Within CCSD(T)//ωB97X-D3(BJ), the process e⁻ + TeO(OH)2 → TeO(OH)⁻ + OH (DEA, gas phase) (remark: not checked against measurements) is found to have a minimum energy thermochemically required for the reaction at 0 K of 1.57 eV. the gas-phase ion-pair formation e⁻ + IrCp(CO)(OH2) → Ir(CO)(OH2)⁺ + Cp⁻ + e⁻ was studied in B2GP-PLYP-D3(BJ)//ωB97X-D3(BJ) (remark: not checked against measurements), where its minimum energy thermochemically required for the reaction at 0 K equals 9.07 eV.